Calculated properties

* cation-deficient wurtzite AlN with 2.08% of cation sites vacant to compensate Hf on 6.25% of cation sites, (0001) epitaxial film, -3% biaxial strain, alloy modeled by one Al44Hf3N48 SQS: r²SCAN (remark: the same calculation in r2SCAN+rVV10 missed its lab check) in-plane optical dielectric constant (perpendicular to c) 4.35, ion-clamped dielectric constant parallel to c 4.59
* wurtzite GaN with Sc on 33.3% of the cation sites, with the dopants filling adjacent basal planes in turn, stress-free, Ga32Sc16N48 cell: LDA (remark: the same calculation in r2SCAN+rVV10 missed its lab check) in-plane optical dielectric constant (perpendicular to c) 6.26, ion-clamped dielectric constant parallel to c 6.27
* wurtzite-type Al0.67Sc0.33N substituted with beryllium on 18.8% of the cation sites and compensating nitrogen vacancies on 6.25% of the nitrogen sites, no applied stress, one SQS realization with cell contents Al23Sc16Be9N45: r²SCAN (remark: the same calculation in r2SCAN+rVV10 missed its lab check) in-plane optical dielectric constant (perpendicular to c) 4.96, ion-clamped dielectric constant parallel to c 5.22
* wurtzite AlN with 33.3% Sb on the cation sublattice, no applied stress, one SQS realization with cell contents Al32Sb16N48: LDA (remark: the same calculation in r2SCAN+rVV10 missed its lab check; the gap is narrow, which makes responses unsure) in-plane optical dielectric constant (perpendicular to c) 11.46, ion-clamped dielectric constant parallel to c 9.76